Calculated properties

- amorphous SiO2 with 4.1 OH per nm², band of the Si-O stretch of OH bonded to Si (mixed with the motion of the slab's own bonds; the lower in wavenumber of 2 such; one mode per cell) at the reacting site before the step O-H* + Si2Cl6 → O-Si(SiCl3)Cl2* + HCl (SiCl3 = trichlorosilyl), 1.5 nm² cell: rev-vdW-DF2 (remark: such values missed their lab check in r2SCAN+rVV10; one small patch, and a learned potential made the glass; less sure, as it couples to atoms that were held) harmonic vibrational frequency 897 1/cm
- Si(001)-2×1 surface without adsorbates, band of the Si-Sn stretch of SnH3 bonded to Si (mixed with the motion of the slab's own bonds; one mode per cell) at the reacting site after the step SnH4(g) → SnH3* + H* (at the two atoms of one dimer (bare Si and bare Si)), supercell cross-section 2.4 nm²: GGA-PBEsol (remark: the product may have lower forms; less sure, as it couples to atoms that were held) harmonic vibrational frequency 370 1/cm
- NH2/NH-terminated β-Si3N4(0001) (6.0 NH2 nm⁻², 6.0 NH nm⁻²), band of the bend of NH bonded to two Si (the highest in wavenumber of 3 such; one mode per cell) at the reacting site after the step Mo(CO)6 → Mo(CO)5* + CO, supercell cross-section 1.5 nm²: rev-vdW-DF2 (remark: such values missed their lab check in r2SCAN+rVV10; the product may have lower forms) harmonic vibrational frequency 1160 1/cm
- AlN(10-10) surface with each top-layer Al capped by one NH2 and each top-layer N by one H, band of the antisymmetric deformation of CH3 bonded to N (12 modes per cell) at the reacting site after the step N-H* + Hf(NMe2)4 → N-Hf(NMe2)3* + HNMe2, supercell cross-section 0.9 nm²: rev-vdW-DF2 (remark: the product may have lower forms) ω_harm (intensity-weighted mean) 1429 1/cm
- hydroxylated monoclinic HfO2(-111), with 2.3 terminal OH and 2.3 bridging OH per nm², band of the torsion of OH bonded to Hf (3 modes per cell), 1.3 nm² cell: GGA-PBEsol (remark: such values missed their lab check in r2SCAN+rVV10) ω_harm (intensity-weighted mean) 544 1/cm
- 4H-SiC (P63mc), C on Si's site next to interstitial H, 4H polytype, charge -1, Cs symmetry, local vibrational mode: the 3rd highest of 3, a bend or wag of H across its bond to C: RPBE at r2SCAN's lattice harmonic frequency 1306 1/cm
- monoclinic ZrO2, Ta_Zr–H_i pair, charge 0, C1 symmetry, local vibrational mode: the highest of 3, mainly a stretch of Ta-H: HSE06 at r2SCAN's lattice harmonic frequency 1909 1/cm
- wurtzite GaN (P63mc), Ge_Ga–N_i pair, charge 0, Cs symmetry, local vibrational mode: the 3rd highest of 5: HSE06 at r2SCAN's lattice harmonic frequency 864 1/cm
- InGaZnO4 (P2/m), Al on Zn's site next to interstitial O, Ga and Zn ordered in rows, charge -1, C1 symmetry, local vibrational mode: the 2nd highest of 5 found about its light atoms: HSE06 at r2SCAN's lattice (remark: its lab check passed, but had no case like this; further local modes may be missing) harmonic vibrational frequency (84-site supercell, single k-point) 913 1/cm
- gaseous MoOCl⁺, triplet, cation of: chlorooxomolybdenum: ωB97X-D3(BJ) harmonic vibrational wavenumber (mode 1 of 3, in increasing order) 164 1/cm, harmonic vibrational wavenumber (mode 2 of 3, in increasing order) 480 1/cm, harmonic vibrational wavenumber (mode 3 of 3, in increasing order) 1168 1/cm
- diamond-cubic Ge (Fd-3m), N_Ge–Si_Ge pair, at the measured lattice, charge +1, C3v symmetry, local vibrational mode: the highest of 4, shared by the defect's N and Si: r²SCAN harmonic frequency 491 1/cm, harmonic vibrational frequency (64-site supercell, single k-point) 486 1/cm, ω_harm (defect ²⁸Si → ³⁰Si) 487 1/cm, harmonic vibrational frequency with the defect's ¹⁴N replaced by ¹⁵N 478 1/cm
- gaseous FeO2⁻, sextet, anion of: iron dioxide: ωB97X-D3(BJ) (remark: a ground state's spin is unsure) harmonic vibrational wavenumber (mode 1 of 3, in increasing order) 139 1/cm, harmonic vibrational wavenumber (mode 2 of 3, in increasing order) 805 1/cm, harmonic vibrational wavenumber (mode 3 of 3, in increasing order) 881 1/cm